At the DFT-r2SCAN level, As1 La2 Nb1 O8 (I-4m2) (+1% biaxial strain in the (100) plane) shows a wavenumber of the lowest-lying optical phonon at the Brillouin zone centre (negative if imaginary) of 91.52 cm⁻¹, an average high-frequency dielectric constant of 3.557 and a static refractive index n(0) averaged over directions of 1.886.

At the DFT-PBEsol level, Ag3 Nb1 Se2 Te2 (Cmm2) shows a wavenumber of the lowest-lying optical phonon at the Brillouin zone centre (negative if imaginary) of 40.09 cm⁻¹, an average high-frequency dielectric constant of 7.129 and a static refractive index n(0) averaged over directions of 2.670.